First-principles data

Y3FeIn2Al3 (P-62m, no. 189) / DFT (r2SCAN) / electrons per atom (filled shells, In 5p) 2.4 / band centre from the Fermi level (filled shells, In 5p) -2.23 eV / electrons per atom (filled shells, Al 3p) 2.3 / band centre from the Fermi level (filled shells, Al 3p) -2.91 eV
ScFeRu (Imma) / DFT (r2SCAN) / states at the Fermi level per eV per atom of its element (Sc 3d) 0.37 / states at the Fermi level per eV per atom of its element (Fe 3d) 0.53 / states at the Fermi level per eV per atom of its element (Ru 4d) 0.77
V5W(PO4)6 (P1, no. 1) / r2SCAN+U / electrons per atom (filled shells, O 2p) 5.0 / band centre from the valence band top (filled shells, O 2p) -5.35 eV
CaIrSi2 (Cmcm, no. 63) / DFT (r2SCAN) / reflectance (450 nm) 39 % / reflectance (550 nm) 40 % / reflectance (633 nm) 51 % / reflectance (650 nm) 53 %
La8Al2Ge (C2/m, no. 12) / DFT (r2SCAN) / permittivity at 633 nm (ε1) -6.8 / permittivity at 633 nm (ε2) 25
CaAu4Al (Cmcm) / DFT (r2SCAN) / resistivity times mean free path along worst axis 24.9 ×10⁻¹⁶ Ω m²
SrCu2GaSi (Imm2, no. 44) / DFT (r2SCAN) / mean interband ε2 from 800 to 2500 nm 20
MnSiO3 (I41/a) / r2SCAN+U / elastic constant (C16) 16.9 GPa
NaAgSiF6 (P312) / DFT (r2SCAN) / electron mass (in the ab plane) 0.62 m_e / electron mass (along c) 0.76 m_e
Cr3Fe4 (I4/mmm) / DFT (r2SCAN) / mean Bader charge (Cr) 0.29 e / mean Bader charge (Fe) -0.21 e
CaYAgS3 (Cmcm, no. 63) / hybrid DFT (HSE06) / computed band gap 2.57 eV
TiNi6Cu (P4/mmm, no. 123) / DFT (r2SCAN) / resistivity times mean free path along worst axis 12.1 ×10⁻¹⁶ Ω m² / spin polarisation of current -1 %
BaIrTeO6 (P312, no. 149) / DFT (r2SCAN) / volume 15.5 Å³/atom
Li2SrPaF8 (I-4, no. 82) / DFT (r2SCAN) / site moments (Pa) 0.82 μB
Sr6MgMo3O14 (P1, no. 1) / r2SCAN+U / volume 13.5 Å³/atom
TiNbC (P3m1, no. 156) / DFT (r2SCAN) / colour CIELAB (L*) 76 / colour CIELAB (a*) 0.00 / colour CIELAB (b*) 5 / colour CIELAB (C*) 5